DFT results

Yb4P2O (space group I4/mmm, tetragonal) by MACE-MPA-0 (machine-learned potential) -> energy of formation -1.83 eV/atom
C18H10Cl2 (space group P-1, triclinic), pressurized to 2 GPa by TASK -> hole mass (harmonic mean over directions) 2.500 m_e